Computed values

At the r²SCAN+rVV10 with HSE06 band edges level, a sulfur vacancy in Sb$_2$AsS$_2$ in C2/m (site 4i at 0.4 0 0.07, in the growth that favours it most) shows a formation energy with Fermi level in mid gap of 0.88 eV.
At the r²SCAN with HSE06 band edges level, Tb on Zr's site in ZrO2 in P42/nmc (in the growth that favours it most) shows a formation energy with Fermi level in mid gap of -0.07 eV.
According to r²SCAN with HSE06 band edges, substitutional cobalt on the barium site in Ba$_2$Ge in Pnma (site 4c at 0.02 0.25 0.17, in the growth that favours it most) (remark: further charges may be stable) has a formation energy with Fermi level in mid gap of 2.12 eV.
According to r²SCAN+rVV10 with HSE06 band edges, antimony on the gallium site in InGa$_2$Sb$_3$ in Cc (site 4a at 0.0 0.42 -0.0, in the growth that favours it most) has a formation energy with Fermi level in mid gap of 1.53 eV.